Simulation summary

BaMoCoP2 [I-4m2, tetragonal] | r²SCAN + SOC | magnetic anisotropy constant: -0.27 MJ/m³ | magnetic anisotropy energy: -0.17 meV per magnetic atom
a-CaO deposited on Si3Ge | r²SCAN with hybrid band edges (remark: a learned potential made the glass; this method failed its lab check) | electron barrier: 1.715 eV
Ta2FePtSn2 [I-42d, tetragonal] | GW (G0W0 from r²SCAN) | calculated least direct gap: 1.17 eV | calculated band gap with spin-orbit coupling: 0.93 eV | calculated least direct gap with spin-orbit coupling: 1.13 eV
BaGa2Se4 [I422, tetragonal] | r²SCAN+rVV10 | vibrational free energy (200 K): -4 meV/atom
Ta6C3N [R3, rhombohedral] | r²SCAN | colour CIELAB (C*): 5
Ca3Ge [P2_1/m, monoclinic] | r²SCAN | magnetic moment: 0.00 μB/atom
Bi2AsS2 [C2/m], S vacancy, site 4i at 0.33 0 0.42 | HSE (remark: further charges may be stable) | transition level above valence band (+2/0): 0.02 eV | transition level below conduction band (+2/0): 0.65 eV
ZrAu2Zn [Pmmn, orthorhombic] | r²SCAN | field gradient Vzz (Au): 2.33 ×10²¹ V/m² | field gradient's asymmetry (Au): 0.28